Computed values

DFT (r2SCAN) predicts that CsK4ReO6 [C2/m, monoclinic] has an average electron effective mass of 1.50 m₀. DFT (r2SCAN) predicts that LaAgBiO [P4/nmm] has a C_abs/V of a small sphere in water (400–700 nm) of 8.1 μm²/μm³ and a C_abs/V of a small sphere in water (700–1350 nm) of 19 μm²/μm³.